Calculated properties

Calculations on reconstructed clean C54-TiSi2(001) after adsorption of 7.7 Br per nm² (1.57 nm² slab cell) with r2SCAN+rVV10 (remark: a rebuilt layer, which a real surface needn't reach) yield a mean Bader charge before modification of surface Ti bonded to 1 Br of the added atoms of 1.23 e, a Q_Bader (mean, after modification) of surface Ti bonded to 1 added Br of 1.37 e, an average length of intact back bonds to Si and Ti before modification, for surface Ti that bonds to 1 added Br of 2.632 Å and a mean back-bond length after the modification step for surface titanium bearing 1 added Br (intact bonds to silicon and titanium only) of 2.733 Å.
With binary-encounter-Bethe (BEB) theory on Hartree-Fock orbitals with an ωB97M-V threshold, we obtain for gaseous GeH(OMe)2 (name: hydridodimethoxogermanium) (remark: this method missed its lab check) a total electron ionization (EI) cross-section maximum of 11.8 Å².
With ωB97M-V//r2SCAN+rVV10, we obtain for the etch step *TiF + *O + HF(g) + HF(g) → *TiF-F + *O-H + HF(g) (HF splitting its H-F bond over TiF and O, with a second HF as the proton's relay) on anatase TiO2(001) fluorinated with 4.7 terminal F nm⁻² (1.28 nm² slab cell) (remark: not checked against measurements) a ΔEco-ads of the two molecules prior to reaction (negative means binding) of -1.20 eV, a reaction energy from the separated reactants to the separated products of -1.00 eV, a ΔE_rxn (separated reactants → adsorbed products, before desorption) of -1.34 eV and an energy to desorb the gaseous product of 0.34 eV.
With PBEsol, we obtain for a single Ru adatom at a close-packed step on vicinal Pd(100) (remark: the adatom is metastable, as it's lower once it enters or rearranges the surface) a step-foot site energy referenced to the terrace of -0.485 eV.
Calculations on the band of the Si-O stretch of OH bonded to Si (mixed with the motion of the slab's own bonds; the lower in wavenumber of 2 such; one mode per cell) at the reacting site before the step O-HfCl3* + MeNH2 → O-HfCl2(NHMe)* + HCl (earlier: HfCl4 binds at O-H and loses Cl as HCl) on (101) surface of α-cristobalite SiO2 with 4.9 Q³ silanols/nm² (1.6 nm² per periodic cell) with r2SCAN+rVV10 (remark: such values missed their lab check in r2SCAN+rVV10) yield a ν̃_harm of 930 cm^-1 and a harmonic frequency ω of the deuterated analog (D for H) of 908 cm^-1.
With r2SCAN, we obtain for a substitutional nitrogen impurity at the oxygen site next to an oxygen vacancy defect in alpha-alumina (R-3c) (total magnetization (μB): 1 for q = 0, 0 for q = -1) an offset ΔQ of the potential energy curve minima for charge states 0 and -1 of 1.98 amu^½ Å and a maximum ionic displacement between the 0 and -1 charge states of 0.24 Å.
Calculations on thermal ALD of TiSi on Si-terminated TiSi(210) (axes b < c < a) from TiCpCl3, then SiH4, then H2 (doses: 10 Pa for 2 s then 100 Pa for 10 s then 100 Pa for 10 s, with 5 s purges) with a mean-field microkinetic model on rev-vdW-DF2 (worse than guessing on published processes) (remark: this model missed its lab check; the model has no sink for the precursor's carbon, so any that stays limits growth; some by-products' volatility is assumed; no growth of TiSi, with solid SiC favoured; that may be false, as this functional puts deposition too far uphill) yield a net per-cycle Si growth at 100 °C of 0.00 atoms/nm², a net per-cycle Ti growth at 100 °C of 0.00 atoms/nm², a net per-cycle Si growth at 200 °C of 0.00 atoms/nm², a net per-cycle Ti growth at 200 °C of 0.00 atoms/nm², a net per-cycle Si growth at 300 °C of 0.050 atoms/nm² and a net per-cycle Ti growth at 300 °C of 0.025 atoms/nm².
With r2SCAN ΔSCF on r2SCAN+rVV10 geometries, we obtain for a C atom (in CH3In; bonded to 3 H and In) of the adsorbed product of the step InMe2* → InMe* + Me* (earlier: InMe3 dissociates at its bond to Me) on bare TiN(100) (coverage 0.86 per nm²) (remark: not checked against measurements; the program warned about the relaxation's electronic state; the product may have lower forms) a ΔBE(C 1s) vs. C bonded to 3 H and In in InMe3(g) (adsorbate-free surface work function added) of -2.68 eV, an initial-state part of the C 1s shift (relative to C bonded to 3 H and In in gaseous InMe3, after adding the adsorbate-free surface's work function) of -0.39 eV and a final-state (screening) part of the C 1s shift (relative to C bonded to 3 H and In in gaseous InMe3, after adding the adsorbate-free surface's work function) of -2.29 eV.
Calculations on the ligand transfer F* + ZrCl4 → Cl* + ZrFCl3, which hands Cl to a top La atom (originally bonded to 9 F) on LaF3(0001) (1.33 nm² slab cell) with transition-state theory on r2SCAN+rVV10 (remark: this method missed its lab check on barriers; a higher saddle may lie on the way; a lower path may exist; the products lie above the transition state) yield a log10 of the rate constant (s⁻¹) from the adsorbed state at 150 °C of 5.4, a log10 of the rate constant (s⁻¹) from the adsorbed state at 250 °C of 6.8 and a log10 of the rate constant (s⁻¹) from the adsorbed state at 350 °C of 7.7.
Calculations on hydrogen in an interstitial position next to hydrogen in an interstitial position in wurtzite beryllium oxide (P63mc) (charge 0, C3v symmetry, local vibrational mode: the 2nd highest of 3, mainly a rattling of the whole H2 molecule, 2-fold degenerate) with HSE06 at r2SCAN's lattice yield a ν_harm of 1514 cm^-1.
Calculations on an O vacancy holding one H in amorphous In-Ga-Zn oxide (In:Ga:Zn = 3:1:1) (mean over 4 sites with 2 In + 2 Zn around the site) with HSE06 (remark: a learned potential made the glass; not checked against measurements; leaves out levels buried in the valence band; some of its traps are shallow in r2SCAN, and may ionise in a larger cell) yield an EKS − E_CBM for the filled defect level, q = -1 of -0.23 eV.
With HSE06 on r2SCAN geometries, we obtain for an O atom (of a hydroxyl; neighbours Ga at 1.93 Å (which has 4 O), Ga at 1.98 Å (5 O); H at 1.003 Å; 1.0 Å from the defect) at interstitial H (charge +1; as a hydroxyl; nearest metals Ga at 2.3 Å, Ga at 2.4 Å, Ga at 2.7 Å, Ga at 3.0 Å and Ga at 3.0 Å) in non-crystalline In–Ga–Zn oxide with [In]:[Ga]:[Zn] = 1:4:1 (remark: such values missed their lab check; a learned potential made the glass) a ¹⁷O quadrupolar coupling constant C_Q of 5.10 MHz and a quadrupolar asymmetry parameter ηQ of 0.51.
With RPBE on r2SCAN geometries, we obtain for Mn migration by the vacancy mechanism in VN (P-6m2) (on N's site, paired with a vacancy of N) (remark: not checked against measurements) an impurity–vacancy binding energy (positive if attractive) of 0.42 eV.
With PBEsol (partly with r2SCAN force constants) + T-matrix and Boltzmann transport, we obtain for a substitutional boron impurity at the oxygen site in bixbyite indium oxide (net charge +5, off-centre B in the optimised geometry, akin to an interstitial with an adjacent vacancy, scattering by mobile carriers omitted) (remark: the same calculation in r2SCAN missed its lab check on dopants that give free carriers; the defect's scattering is probably a little low; rough, as it's largely extrapolated to long waves) a lattice part of the thermal conductivity at room temperature with 1 × 10²¹ defects per cm³ of 3.94 W/m·K.
With rev-vdW-DF2 on r2SCAN+rVV10 geometries, we obtain for the reaction Si-O + H2S → Si-SH + H-O of one molecule with one Si-O bond in glassy Si2N2O (for one 1.63 Å Si–O bond selected for low transition-state energy, attacked Si coordinated by 3 O and 1 N, leaving O by 2 Si, Si–O–Si angle 122°) (remark: not checked against measurements; a learned potential made the glass) an energy of the molecular precursor state relative to the gas-phase molecule plus the empty glass of 0.09 eV.
Calculations on a substitutional sulfur impurity at the nitrogen site next to hydrogen in an interstitial position in c-boron nitride (charge 0, C3v symmetry, local vibrational mode: the 2nd highest of 2, a bend or wag of H across its bond to B, 2-fold degenerate) with r2SCAN yield a ν_harm of 1909 cm^-1, a wavenumber ν̃ in the harmonic approximation from the smaller displacement set of the XC functional comparison of 1912 cm^-1 and a harmonic wavenumber with deuterium substituted for the hydrogen atom of the defect of 1399 cm^-1.
With r2SCAN, we obtain for a single F atom inserted into amorphous TaC (single cell, lowest-energy site, Ta neighbors at 2.08, 2.34 and 2.40 Å) (remark: a most stable site has a host atom moved to another place, and a lower one may have been missed; a learned potential made the glass) a F vibrational frequency (frozen host, lowest of three modes) of 219 cm^-1, an intermediate of the three vibrational eigenfrequencies of the F atom in a static host of 296 cm^-1 and a highest of the three F vibrational frequencies with host atoms fixed of 405 cm^-1.
With r2SCAN on HSE06 geometries, we obtain for Be on Si's site next to Sc on Si's site in 4H-SiC (P63mc) (4H polytype, charge -2, spin 1/2, on the hexagonal site of Si and the quasi-cubic site of Si, about Cs symmetry, nucleus: C with 4 Si at 1.86 to 1.91 Å, 2.81 Å from the atom with the most spin, mean of 2 alike) (remark: in a test radical the isotropic part was over 25% off the all-electron value) a ¹³C isotropic hyperfine parameter a_iso of 19.5 MHz and an anisotropic ¹³C HFC A_aniso (A∥ = A_iso + 2A_aniso) of 5.05 MHz.
With LDA, we obtain for (P, N) co-doped rutile TiO2 with 1 P replacing Ti and 1 N replacing O in 16 formula units (single-domain Cm phase, lowest-energy configuration sampled, clamped at its stress-free lattice, 0 K, parent rutile axes ordered a ≤ b) (remark: the same calculation in r2SCAN+rVV10 missed its lab check; the rutile cell is partly reconstructed; the rutile cell can't hold a distortion that may lower it; the cell is polar, so this may be a frozen ferroelectric's response; undoped rutile TiO2 comes out much too soft) a c-axis relative permittivity between −1 and +1 MV/cm of 131, a change in c-axis polarization from 0 to 1 MV/cm of 11.50 μC cm⁻² and a stored energy density at 1 MV/cm along the c axis of 5.62 J/cm³.
Calculations on a substitutional cobalt impurity at the indium site in rhombohedral indium gallium zinc oxide (ZnInGaO4) (R3m) (ordered approximant, q = +1 defect with 1 unpaired e⁻, 1E20 defects/cc, free-carrier scattering not included) with r2SCAN + T-matrix and Boltzmann transport (remark: this method missed its lab check on dopants that give free carriers; the defect's scattering is probably a little low; leaves out scattering by the defect's spin or reorientation; the change in the bonds probably reaches beyond the atoms calculated; the real, disordered material conducts heat much less well) yield an average inverse relaxation time for phonon-defect scattering at 0.5 THz of 0.017 ns⁻¹, an average inverse relaxation time for phonon-defect scattering at 1 THz of 0.27 ns⁻¹, an average inverse relaxation time for phonon-defect scattering at 1.5 THz of 1.4 ns⁻¹, an average inverse relaxation time for phonon-defect scattering at 2 THz of 3.7 ns⁻¹, an average inverse relaxation time for phonon-defect scattering at 3 THz of 38 ns⁻¹ and an average inverse relaxation time for phonon-defect scattering at 4 THz of 67 ns⁻¹.
With r2SCAN on r2SCAN+rVV10 geometries, we obtain for a C atom (bonded to 3 H and Al) of intact adsorbed AlMeCl2 on Si(100)-(2×1), with one OH and one H on each dimer, and every OH on the same side of the row (coverage 0.85 per nm²) (remark: the surface is metastable, as it has a lower form) a Q_Bader of C (ground state) of -0.70 e, a final-state Bader charge of C, including the core-hole charge of -1.39 e and a core-hole-induced increase in the adsorbate's Bader electron count (overestimates CT) of 0.08.
Calculations on cleavage along the (0001) plane of hexagonal tantalum disilicide (TaSi2) (P6222) (C40, Ta–Si/Ta–Si cleavage, interplanar distance 2.19 Å at the cut) with r2SCAN yield a rigid decohesion energy at an opening of 0.15 Å of 0.183 J/m2, a rigid decohesion energy at an opening of 0.3 Å of 0.615 J/m2, a rigid decohesion energy at an opening of 0.45 Å of 1.169 J/m2, a rigid decohesion energy at an opening of 0.54 Å of 1.522 J/m2, a rigid decohesion energy at an opening of 0.6 Å of 1.758 J/m2 and a rigid decohesion energy at an opening of 0.8 Å of 2.518 J/m2.
Calculations on a metal with a share of the trapped electrons at an O vacancy holding one H (charge -1; with two electrons trapped on metals) in non-crystalline In–Ga–Zn oxide with [In]:[Ga]:[Zn] = 3:1:2 with HSE06 ΔSCF on r2SCAN geometries (remark: not checked against measurements; a learned potential made the glass; without the cell's charged background, about 0.2 eV higher per unit of positive charge; most sites may ionize in a larger cell; some sites aren't minima in HSE06; some sites include a lasting rearrangement of the glass; most sites are probably less stable than at charge +1) yield a mean In 3d binding energy of the 7 sites bound to 5 O minus that of all In atoms in the defect-free film of -0.39 eV.
With LC-ωPBE-D3(BJ)/SMD//B3LYP-D4 with no outer waters and a literature proton hydration energy, we obtain for the aqueous equilibrium [MoO2(C6H5O2)2] + H2O ⇌ [MoO2(C6H4O2)(C6H5O2)(H2O)]⁻ + H⁺ (ligand, in any protonation state: catecholate) (remark: the same calculation in ωB97M-V/SMD missed its lab check; the method's mean absolute error on like measurements is 4.1 log units) a pK_a at 25 °C of 1.9.
With optB88-vdW//rev-vdW-DF2, we obtain for Rh(CH2CHCH2)(CO)2_ads → Rh(CH2CHCH2)(CO)_ads + CO_ads on the Rh(211) slab (areal density of preadsorbed CO = 7.5 nm⁻²) (slab cell with a surface area of 1.07 nm²) (remark: the same calculation in rev-vdW-DF2 missed its lab check on clean surfaces' barriers; the layer rearranges into a higher form than its reference, and a lower one may exist) an activation barrier relative to the adsorbed reactant of 0.60 eV.
With r2SCAN, we obtain for an O atom (bonded to 4 Zn; 3.41 Å from the defect) at interstitial H (charge -1; as H on metal; nearest metals Zn at 1.6 Å, Zn at 1.9 Å, In at 2.2 Å, Zn at 3.0 Å and In at 3.4 Å) in indium zinc oxide (amorphous, 1 In per 2 Zn) (remark: such values missed their lab check; a learned potential made the glass; usually not the lowest form at this charge) a ¹⁷O quadrupolar coupling constant C_Q of 3.40 MHz and a quadrupolar asymmetry parameter ηQ of 0.82.
Calculations on a Si atom (bonded to 4 N at 1.74 to 1.91 Å; 4.1 Å from the defect's centre; 2.2 Å into the amorphous Si3N4 from the interface at the metal face (0001) of Al0.25Ga0.75N) at a Ga dangling bond (backed by three N) (charge +1; 1.1 Å into the Al0.25Ga0.75N from the interface at the metal face (0001) of Al0.25Ga0.75N) in a stack of Al0.25Ga0.75N capped with Si3N4 on its polar surfaces with HSE06 (remark: one small model of the interface) yield a ground-state intrinsic atomic orbital (IAO) charge on the silicon atom of 1.42 e.
With r2SCAN, we obtain for O interstitial close to the Si(001)/HfO2 interface (0.9 Å into the amorphous HfO2 from interface 2, the lower (001) face of Si against HfO2, bonded to 1 Hf + 1 Si at charge 0, bonded to 1 Hf + 1 Si at charge -2, Fermi level at the VBM of Si, against O2 molecules) (remark: one site in one model; not checked against measurements) a defect formation energy in charge state -2 of -0.97 eV.
Calculations on a substitutional silver impurity at the hafnium site in HZO (HfZrO4) (Pc) (polar orthorhombic phase, Hf and Zr in alternate (001) planes, charge 0, spin 1/2, about C1 symmetry, nucleus: Zr with 7 O at 2.09 to 2.26 Å, 2.09 Å from the atom with the most spin) with PBEsol on HSE06 geometries (remark: not checked against measurements) yield a quadrupolar coupling constant of ⁹¹Zr of -33.8 MHz.
With HSE06 on r2SCAN geometries, we obtain for an O atom (bonded to 1 Ga and 3 Zn; 2.47 Å from the defect) at an O vacancy holding one H (charge -1; as H on metal; the missing O was bonded to 1 Ga and 2 Zn; nearest metals Zn at 1.6 Å, Ga at 1.6 Å, Zn at 2.6 Å, Zn at 2.7 Å and Zn at 3.4 Å) in non-crystalline In–Ga–Zn oxide with [In]:[Ga]:[Zn] = 2:1:1 (remark: such values missed their lab check; a learned potential made the glass; it may ionize in a larger cell; metals trap two of the electrons, and in HSE06 such forms are almost never as stable as charge +1) a ¹⁷O quadrupolar coupling constant C_Q of 4.16 MHz.
Calculations on C on La's site in hexagonal La2O3 (P-3m1) (charge +1, at a 4-fold site of O, 4-fold site of O and a 4-fold site of O, C1 symmetry, local vibrational mode: the 2nd highest of 6) with RPBE at r2SCAN's lattice (remark: its lab check passed, but had no case like this; the structure may be metastable in r2SCAN) yield a ν_harm of 1285 cm^-1.
With HSE06, we obtain for an O vacancy near the interface of HfO2/SiO2 on Si(001) (0.9 Å into the amorphous HfO2 from interface 3, the second interface of SiO2 with HfO2, at a site bonded to 2 Hf + 1 Si) (remark: one site in one model; one charge is only metastable; includes a wider rearrangement of the stack; its rebonding leaves an atom further out short of a bond; not converged with the cell's size; a lower structure may be missing; this method missed its lab check; includes rebonding) a total mass-weighted displacement, +2/+1 of 21.7 amu^½ Å.